Computed values

compound, space group, system, theory, result, experiment
Li2VF5, C2/c, -, PBE+U, lattice constant a 10.22 Å; lattice constant b 5.117 Å; lattice constant c 7.271 Å; β of the conventional cell 111.0 °, -
CoNi3Si8, R-3m, -, PBE, lattice constant a 3.825 Å; lattice constant c 37.49 Å; density 4.822 g/cm³; mean distance to the nearest neighbour 2.322 Å, -
MgGeSi2N4, I-4, at p = 4 GPa, PBEsol, lattice constant a 4.824 Å; lattice constant c 7.624 Å; density 3.915 g/cm³; mean distance to the nearest neighbour 1.858 Å; shortest distance from Mg to its first shell of neighbours 2.157 Å; longest distance from Mg to its first shell of neighbours 2.157 Å, -
Al2PAs, Cm, -, r2SCAN, lattice constant a 17.17 Å; lattice constant b 3.941 Å; lattice constant c 7.886 Å; density 3.067 g/cm³; mean distance to the nearest neighbour 2.399 Å; β of the conventional cell 103.3 °, -
LuGaPAs, Pmm2, biaxially strained by +0.8% in the (010) plane, PBEsol, lattice constant a 4.082 Å; lattice constant b 4.098 Å; lattice constant c 6.150 Å; density 5.658 g/cm³; mean distance to the nearest neighbour 2.493 Å; shortest distance from Lu to its first shell of neighbours 2.635 Å, -
CaPbHf2O6, P4mm, -, PBEsol, lattice constant a 4.064 Å; lattice constant c 8.358 Å; density 8.425 g/cm³; mean distance to the nearest neighbour 2.112 Å, -
GaAlP2, P3m1, -0.8% uniaxial strain parallel to [0001], PBE, lattice constant a 3.891 Å; lattice constant c 6.331 Å; density 3.174 g/cm³; mean distance to the nearest neighbour 2.378 Å; shortest distance from P to its first shell of neighbours 2.376 Å; longest distance from P to its first shell of neighbours 2.383 Å, -
HfZr5N6, P-6m2, biaxially strained by +1.2% in the (11-20) plane, PBE, lattice constant a 3.209 Å; lattice constant c 16.67 Å; density 8.101 g/cm³; mean distance to the nearest neighbour 2.296 Å; shortest distance from N to its first shell of neighbours 2.281 Å; longest distance from N to its first shell of neighbours 2.338 Å, -
IrTe2, P-3m1, -, PBE+D3(BJ), lattice constant a 3.939 Å; lattice constant c 5.290 Å; density 10.46 g/cm³; mean distance to the nearest neighbour 2.657 Å; shortest distance from Te to its first shell of neighbours 2.657 Å; longest distance from Te to its first shell of neighbours 2.657 Å, "a = 3.93 Å (CdI2 type), density = 10.3 g/cm³ (X-ray density)"
Rb2Mg8YLuSb8, C2/m, biaxially strained by +1% in the (001) plane, PBEsol, lattice constant a 15.37 Å; lattice constant b 9.409 Å; lattice constant c 11.11 Å; density 4.537 g/cm³; mean distance to the nearest neighbour 2.917 Å; shortest distance from Mg to its first shell of neighbours 2.798 Å, -
spinel MgRh2O4, Fd-3m, -, PBEsol, lattice constant a 8.524 Å; density 6.309 g/cm³; mean distance to the nearest neighbour 2.016 Å; shortest distance from Mg to its first shell of neighbours 2.006 Å; longest distance from Mg to its first shell of neighbours 2.006 Å, a = 8.527 Å (spinel)
AgCu2Sn, R-3m, at p = 4.5 GPa, r2SCAN, lattice constant a 4.420 Å; lattice constant c 21.60 Å; density 9.645 g/cm³; mean distance to the nearest neighbour 2.638 Å, -